DFT results

Task: estimate the rev-vdW-DF2 result for HfGeO4 [Cmmm].
Answer: extinction coefficient at 193 nm 1.516

Task: estimate the PET-OMat-S (machine-learned potential) result for Pb2Hg3Se2Te3 [C2/m] (remark: without LO-TO splitting).
Answer: top optical phonon 136 cm-1

Q: What does hybrid DFT (HSE06) give for ScPO4 [Cmcm] (remark: doubtful)?
A: The hole mass (harmonic mean over directions) is 1.799 m_e.

Q: What does HISS give for Ni3In2Sn3 [R-3m]?
A: The lowest optical phonon at the zone centre (negative if imaginary) is -96.35 cm⁻¹.

Q: What does DFT-PBEsol give for a two-dimensional structure of ordered BiOCl0.5Br0.5 (-1% biaxial strain in its plane)?
A: The calculated smallest direct gap is 3.226 eV.

Task: estimate the DD-r2SCANH result for RbMnSb [P4/nmm].
Answer: net moment 0.0 μB/atom

Q: What does hybrid DFT (HSE06) give for NaBaTiBiO6 [F-43m] (+0.5% biaxial strain in the (001) plane) (remark: doubtful)?
A: The mean electron mass is 0.35 m_e.

Task: estimate the TASK result for CBr4 (carbon tetrabromide) [I-42m] (remark: doubtful).
Answer: hole mass (harmonic mean over directions) 2.805 m_e

Q: What does HLE16 give for HfZrPdS6 [P1] (+1% biaxial strain in the (010) plane)?
A: The hole mass (harmonic mean over directions) is 0.905 m_e.

Q: What does DFT (r2SCAN) give for MnRu2Ga [R-3m] (+1.5% biaxial strain in the (10-10) plane)?
A: The density of states within about 0.4 eV of the Fermi level is 0.570 states/eV per atom, the largest spin moment on one atom is 3.155 μB, the energy relative to the unstrained cell is 8.310 meV/atom and the mean in-plane stress, positive in tension is 6.443 GPa.

Task: estimate the mBEEF result for MnPd5 [Cmmm].
Answer: net moment 1.0 μB/atom

Task: estimate the DFT (r2SCAN) result for Pt3Cu7 [Cm].
Answer: volume 13 Å³/atom

Task: estimate the HSE06+D3 result for CS2 (carbon disulphide) [P42/mnm].
Answer: density 1.359 g/cm³, mean distance to the nearest neighbour 1.542 Å, lattice constant a 5.450 Å, lattice constant c 6.263 Å and mean distance from the S site to its first shell of neighbours 1.542 Å
As measured, CS2 (Cmce) has a density of 1.554 g/cm³.

Task: estimate the SCAN result for Ge2SeTe [Pmn21].
Answer: hole mass (harmonic mean over directions) 0.209 m_e

Q: What does hybrid DFT (HSE06) give for SrMgSi [Pnma]?
A: The calculated smallest direct gap is 0.400 eV.

Task: estimate the r2SCAN+rVV10 result for TaSn3Se8 [P-3m1] (on the lattice of TaSn3S8).
Answer: density of states within about 0.4 eV of the Fermi level 0.174 states/eV per atom

Q: What does DFT-PBEsol give for Co2FeGa [Fm-3m]?
A: The elastic Debye temperature is 484.2 K.

Q: What does vdW-DF3-opt1 give for ordered Zr0.5Hf0.5SeTe [P2/m] (+3% uniaxial strain along [100])?
A: The energy relative to the unstrained cell is 2.433 meV/atom and the uniaxial stress, positive in tension is 0.891 GPa.

Q: What does HSE06+D3(BJ) give for C2H3AuClN [P21/m] (at 0.5 GPa) (remark: without LO-TO splitting)?
A: The top optical phonon is 3152 cm-1.

Task: estimate the DFT (r2SCAN) result for delafossite YCuO2 [R-3m].
Answer: energy of formation -2.6 eV/atom

Q: What does LDA (VWN) give for MnTe2 (manganese ditelluride) [P-3m1]?
A: The net moment is 1.0 μB/atom.

Q: What does EAM (force field) give for Cu4Ag2Al9 [P-1]?
A: The lowest optical phonon at the zone centre (negative if imaginary) is 74.86 cm⁻¹.

Q: What does SCAN give for chalcopyrite CuGaSe2 [I-42d] (+1.6% biaxial strain in the (110) plane)?
A: The calculated smallest direct gap is 0.355 eV.
In experiments on unstrained CuGaSe2 (chalcopyrite, I-42d), the band gap is 1.7 eV (298 K).

Q: What does hybrid DFT (HSE06) give for GaVO4 [Cmmm]?
A: The calculated band gap is 1.8 eV.